r²SCAN run on LiCa4LaMg2S8 (C2/m) finished: hydrogenic donor ionization energy ED = 41.2 meV, effective donor Bohr radius aD = 11.5 Å, static dielectric constant for point-charge screening = 15.1
r²SCAN run on Rb2Si3O7 (R-3m) finished: hydrogenic donor ionization energy ED = 130.65 meV, effective donor Bohr radius aD = 7.2 Å, static dielectric constant for point-charge screening = 8.0
r²SCAN run on CaMg4Se5 (I4/m) finished: hydrogenic donor ionization energy ED = 17.7 meV, effective donor Bohr radius aD = 21.3 Å, static dielectric constant for point-charge screening = 18.8
r2SCAN+rVV10 run on ordered AlSb0.5As0.5 (P-4m2) finished: hydrogenic donor ionization energy ED = 22.7 meV, effective donor Bohr radius aD = 28.6 Å, static dielectric constant for point-charge screening = 11.1